Simulation summary

interstitial O near the SiO2/4H-SiC interfaces on both polar faces, 3.1 Å into the amorphous SiO2 from interface 1, the Si face, (0001), of 4H-SiC against SiO2, bonded to 1 O + 1 Si at charge 0, bonded to 2 Si at charge -2 by HSE06 (remark: one site in one model) -> net spin moment (charge state -1) 1 μB, length of the O atom's shortest bond, to Si (charge state -1) 1.778 Å, intrinsic atomic orbital (IAO) charge of the O atom (charge state -1) -0.68 e, largest Hirshfeld spin of one atom, on O (charge state -1) 0.54 μB
an O vacancy with added F near the interface of amorphous La2O3 on amorphous SiO2, 2.4 Å into the amorphous La2O3 from interface 1 by HSE06 (remark: one site in one model) -> net spin moment (charge state 0) 1 μB, length of the F atom's shortest bond, to La (charge state 0) 2.488 Å, intrinsic atomic orbital (IAO) charge of the F atom (charge state 0) -0.57 e, largest Hirshfeld spin of one atom, on La (charge state 0) 0.20 μB
an O vacancy near the interface of HfO2 on GaN(0001), 3.9 Å into the amorphous HfO2 from interface 2, the N face, (000-1), of GaN against HfO2, at a site bonded to 4 Hf by HSE06 (remark: one site in one model) -> net spin moment (charge state +1) 1 μB, shortest distance across the vacancy, Hf-Hf (charge state +1) 3.35 Å, largest Hirshfeld spin of one atom, on Hf (charge state +1) 0.26 μB
missing O atom with H added, near the boundary of amorphous HfO2 on amorphous SiO2, z = 0.8 Å into amorphous SiO2, with z = 0 at interface 1 by HSE06 (remark: one site in one model) -> net spin moment (charge state +1) 0.00 μB, length of the H atom's shortest bond, to Si (charge state +1) 1.466 Å, intrinsic atomic orbital (IAO) charge of the H atom (charge state +1) -0.22 e
As vacancy in the interface region of Al2O3 on As-terminated GaAs(001), 6.5 Å into the GaAs from interface 1, the upper As-terminated (001) face of GaAs against Al2O3, at a site bonded to 4 Ga by HSE06 (remark: one site in one model) -> net spin moment (charge state +3) 0.00 μB, shortest distance across the vacancy, Ga-Ga (charge state +3) 4.82 Å
Ga vacancy near the interface between SiO2 and GaN(1-100), d = 3.4 Å from interface 2 into GaN, NN: 4 N by HSE06 (remark: one site in one model) -> net spin moment (charge state 0) 3 μB, shortest distance across the vacancy, N-N (charge state 0) 3.39 Å, largest Hirshfeld spin of one atom, on N (charge state 0) 0.73 μB
extra O atom at an interstitial site near the amorphous HfO2/amorphous In3GaZn2O8 interface, a-In3GaZn2O8, 0.3 Å from interface 2, neighbours 1 Hf + 1 In + 1 O at q = 0, 2 Hf + 1 In at q = -2 by HSE06 (remark: one site in one model; its depth differs with its charge) -> net spin moment (charge state -2) 0.00 μB, length of the O atom's shortest bond, to Hf (charge state -2) 2.051 Å, intrinsic atomic orbital (IAO) charge of the O atom (charge state -2) -0.78 e
V_N + 2H defect close to the Al2SiO5/GaN(0001) interface, 1.5 Å inside GaN from interface 1, Al2SiO5/GaN on the (0001) Ga face by HSE06 (remark: one site in one model; its depth differs with its charge) -> net spin moment (charge state 0) 1 μB, largest Hirshfeld spin of one atom, on Ga (charge state 0) 0.25 μB